{"compound": "BaSb3", "space_group": "P21/c", "system": "at 2 GPa", "method": "r2SCAN meta-GGA", "longest distance from Ba to its first shell of neighbours [Å]": 3.898, "change in volume [%]": -6.710}
{"compound": "CSc₂SiY", "space_group": "P4/mmm, no. 123", "method": "LAK", "remark": "doubtful: it includes the strain energy of another functional's geometry", "formation energy [eV/atom]": -0.61}